B3LYP-D4/C-PCM predicts that the first intermediate in the aqueous cleavage of the Si-O bond of Si(OH)3-OAl(OH)3⁻ (a cluster model of a silicate of Al) by H3PO4 (3 further explicit waters, etchant at 1 mol/L, associative path; at this point: adduct) has a d(Si–O) for the bond to the leaving group of 1.634 Å. B3LYP-D4/C-PCM gives the 2nd intermediate of Si-O scission in SiO2 wet etching (etchant HF, water solvent, cluster model Si(OSiH3)2(OCH3)-OSiH3) (3 further explicit waters, etchant at 1 mol/L, associative path; at this point: adduct) a d(Si–O) for the bond to the leaving group of 1.966 Å, a silicon–fluorine distance in the new bond of 1.680 Å and an angle subtended at the central atom by the added group and the leaving group of 177 deg. B3LYP-D4/C-PCM predicts that the third transition state in the aqueous cleavage of the Si-O bond of SiF3-OGe(OH)3 (a cluster model of SiGe's oxide) by HF with H3O⁺ (3 further explicit waters, etchant at 1 mol/L, its parts already together, associative path; at this point: H transfer) has a d(Si–O) for the bond to the leaving group of 1.810 Å and an imaginary frequency (absolute value) of 496 1/cm. B3LYP-D4/C-PCM gives the second intermediate in the aqueous cleavage of the Si-O bond of Si(OSiH3)2F-OSiH3 (a cluster model of SiO2) by HF with H3PO4 (3 further explicit waters, etchant at 1 mol/L, its parts already together, associative path; at this point: adduct) a d(Si–O) for the bond to the leaving group of 1.889 Å. ωB97X-D3(BJ) gives the gas-phase reaction Si(CH3)3(N(CH3)2) + Si(OOH)(OSiH3)3 → Si(CH3)3(OOSi(OSiH3)3) + HN(CH3)2 (second reactant: a molecular model of a hydroperoxide; surface modeled: silica) a Si-O distance (new bond, first product) of 1.70 Å, a Mayer bond order of the first product's new silicon–oxygen bond of 0.92, a Hirshfeld partial charge on Si at the reaction center of the first product of 0.44 e, a d(H–N) of the new bond in the second product of 1.01 Å and a Mayer bond order of the new H-N bond in the second product of 0.98. B3LYP-D4/C-PCM gives the third transition state in the aqueous cleavage of the Si-O bond of Si(OH)3-OSiH3 (a cluster model of SiO2) by water (3 further explicit waters, in pure water, associative path; at this point: H transfer) a d(Si–O) for the bond to the leaving group of 1.863 Å and an imaginary frequency (absolute value) of 558 1/cm. B3LYP-D4/C-PCM gives the 2nd intermediate of Si-O scission in SiO2 wet etching (etchant HF, water solvent, cluster model Si(OSiH3)(OH)F-OSiH3) (3 further explicit waters, etchant at 1 mol/L, associative path; at this point: adduct) a d(Si–O) for the bond to the leaving group of 1.865 Å. B3LYP-D4/C-PCM predicts that the fourth intermediate in the aqueous cleavage of the Si-O bond of Si(NH2)2(OH)-OSiH3 (a cluster model of silicon oxynitride) by acid hydrolysis with H3O⁺ (3 further explicit waters, etchant at 1 mol/L, associative path; at this point: adduct) has a d(Si–O) for the bond to the leaving group of 1.711 Å. B3LYP-D4/C-PCM predicts that the third intermediate in the aqueous cleavage of the Si-O bond of SiF3-OB(OH)3⁻ (a cluster model of borosilicate glass) by water (3 further explicit waters, in pure water, associative path; at this point: adduct) has a d(Si–O) for the bond to the leaving group of 1.852 Å. B3LYP-D4/C-PCM predicts that the third transition state in the aqueous cleavage of the Si-O bond of SiF3-OSi(OH)3 (a cluster model of SiO2) by water (helped by NH3) (3 further explicit waters, etchant at 1 mol/L, associative path; at this point: Si-O forms) has a d(Si–O) for the bond to the leaving group of 1.687 Å, an imaginary frequency (absolute value) of 67 1/cm, a forming Si–O bond distance of 2.929 Å and a ∠(forming bond, bond to LG) of 78 deg. B3LYP-D4/C-PCM predicts that the second transition state in the aqueous cleavage of the Si-O bond of Si(OH)3-OAs(OH)2 (a cluster model of arsenic-doped oxide) by OH⁻ (3 further explicit waters, etchant at 1 mol/L, associative path; at this point: Si-O breaks) has a d(Si–O) for the bond to the leaving group of 2.220 Å and an imaginary frequency (absolute value) of 181 1/cm. B3LYP-D4/C-PCM gives the 1st intermediate of aq. Si-O cleavage by HF (Si(OSiH3)(OH)2-OH, cluster model for SiO2) (3 further explicit waters, etchant at 1 mol/L, associative path; at this point: adduct) a d(Si–O) for the bond to the leaving group of 1.690 Å, a silicon–fluorine distance in the new bond of 1.745 Å and an angle subtended at the central atom by the added group and the leaving group of 90 deg. B3LYP-D4/C-PCM gives the second intermediate in the aqueous cleavage of the Si-O bond of Si(OH)2F-OSi(OH)3 (a cluster model of SiO2) by acid hydrolysis with H3O⁺ (3 further explicit waters, etchant at 1 mol/L, associative path; at this point: adduct) a d(Si–O) for the bond to the leaving group of 1.723 Å. B3LYP-D4/C-PCM predicts that the fourth transition state in the aqueous cleavage of the Si-O bond of Si(OSiH3)3-OH (a cluster model of SiO2) by water (3 further explicit waters, in pure water, associative path; at this point: Si-O breaks) has a d(Si–O) for the bond to the leaving group of 2.249 Å and an imaginary frequency (absolute value) of 110 1/cm. B3LYP-D4/C-PCM gives the first transition state in the aqueous cleavage of the Si-O bond of Si(OH)3-OZr(OH)3 (a cluster model of a silicate of Zr) by water (3 further explicit waters, in pure water, associative path; at this point: Si-O forms and H transfer) a d(Si–O) for the bond to the leaving group of 1.706 Å, an imaginary frequency (absolute value) of 498 1/cm, a forming Si–O bond distance of 1.918 Å and a ∠(forming bond, bond to LG) of 86 deg. B3LYP-D4/C-PCM predicts that the first transition state in the aqueous cleavage of the Si-O bond of Si(OSiH3)3-OH (a cluster model of SiO2) by two HF (3 further explicit waters, etchant at 1 mol/L, its parts already together, associative path; at this point: Si-F forms) has a d(Si–O) for the bond to the leaving group of 1.666 Å, an imaginary frequency (absolute value) of 147 1/cm, a forming Si–F bond distance of 2.156 Å and a ∠(forming bond, bond to LG) of 80 deg. B3LYP-D4/C-PCM predicts that the second transition state in the aqueous cleavage of the Si-O bond of Si(OH)2F-OSiH3 (a cluster model of SiO2) by acid hydrolysis with H3O⁺ (2 further explicit waters, etchant at 1 mol/L, associative path; at this point: H transfer) (remark: the vibrations don't confirm a saddle) has a d(Si–O) for the bond to the leaving group of 1.885 Å. B3LYP-D4/C-PCM gives the second transition state in the aqueous cleavage of the Si-O bond of Si(OH)F2-OH by H3PO4 (3 further explicit waters, etchant at 1 mol/L, associative path; at this point: H transfer) a d(Si–O) for the bond to the leaving group of 1.670 Å and an imaginary frequency (absolute value) of 495 1/cm. B3LYP-D4/C-PCM predicts that the transition state in the aqueous cleavage of the Si-O bond of SiH3-OSiH3 (a cluster model of hydrogen silsesquioxane) by water (helped by H3PO4) (3 further explicit waters, etchant at 1 mol/L, direct path with no adduct; at this point: Si-O forms, Si-O breaks and 3 H transfers) has a d(Si–O) for the bond to the leaving group of 2.054 Å, an imaginary frequency (absolute value) of 514 1/cm, a forming Si–O bond distance of 1.833 Å and a ∠(forming bond, bond to LG) of 178 deg. B3LYP-D4/C-PCM gives the second intermediate in the aqueous cleavage of the Si-O bond of Si(OSiH3)2F-OSiH3 (a cluster model of SiO2) by two HF (3 further explicit waters, etchant at 1 mol/L, its parts already together, associative path; at this point: adduct) a d(Si–O) for the bond to the leaving group of 1.907 Å. B3LYP-D4/C-PCM predicts that the first intermediate in the aqueous cleavage of the Si-O bond of Si(OH)F2-OSiH3 (a cluster model of SiO2) by HF2⁻ (2 further explicit waters, etchant at 1 mol/L, associative path; at this point: adduct) has a d(Si–O) for the bond to the leaving group of 1.655 Å. B3LYP-D4/C-PCM gives the first transition state in the aqueous cleavage of the Si-O bond of Si(OH)3-OH by HF2⁻ (no further explicit waters, etchant at 1 mol/L, associative path; at this point: Si-F forms) a d(Si–O) for the bond to the leaving group of 1.657 Å, an imaginary frequency (absolute value) of 171 1/cm, a forming Si–F bond distance of 2.183 Å and a ∠(forming bond, bond to LG) of 81 deg. B3LYP-D4/C-PCM gives the first intermediate in the aqueous cleavage of the Si-O bond of Si(OSi(OH)3)2F-OSi(OH)3 (a cluster model of SiO2) by acid hydrolysis with H3O⁺ (3 further explicit waters, etchant at 1 mol/L, associative path; at this point: adduct) a d(Si–O) for the bond to the leaving group of 1.705 Å. B3LYP-D4/C-PCM predicts that the intermediate in the aqueous cleavage of the Si-O bond of Si(C2H5)(OH)2-OSiH3 (a cluster model of a low-k film or a silane's monolayer) by water (helped by H3PO4) (3 further explicit waters, etchant at 1 mol/L, associative path; at this point: adduct) has a d(Si–O) for the bond to the leaving group of 1.751 Å. B3LYP-D4/C-PCM gives the third transition state in the aqueous cleavage of the Si-O bond of Si(CH=CH2)(OH)2-OSiH3 (a cluster model of a low-k film or a silane's monolayer) by water (helped by H3PO4) (3 further explicit waters, etchant at 1 mol/L, associative path; at this point: Si-O breaks and H transfer) a d(Si–O) for the bond to the leaving group of 1.921 Å and an imaginary frequency (absolute value) of 680 1/cm. B3LYP-D4/C-PCM gives the first transition state in the aqueous cleavage of the Si-O bond of Si(OSiH3)(OH)2-OSiH3 (a cluster model of SiO2) by two HF (3 further explicit waters, etchant at 1 mol/L, its parts already together, associative path; at this point: Si-F forms and H transfer) a d(Si–O) for the bond to the leaving group of 1.685 Å, an imaginary frequency (absolute value) of 131 1/cm, a forming Si–F bond distance of 2.122 Å and a ∠(forming bond, bond to LG) of 177 deg. B3LYP-D4/C-PCM gives the first intermediate in the cleavage of the Si–O bond of the SiO2 cluster model SiF3-OSiH3 by HF2⁻ in water (3 further explicit waters, etchant at 1 mol/L, associative path; at this point: adduct) a d(Si–O) for the bond to the leaving group of 1.659 Å. B3LYP-D4/C-PCM gives the first transition state in the aqueous cleavage of the Si-O bond of Si(OH)3-OSi(OH)F2 (a cluster model of SiO2) by F⁻ (3 further explicit waters, etchant at 1 mol/L, associative path; at this point: Si-F forms) a d(Si–O) for the bond to the leaving group of 1.664 Å, an imaginary frequency (absolute value) of 179 1/cm, a forming Si–F bond distance of 2.301 Å and a ∠(forming bond, bond to LG) of 175 deg.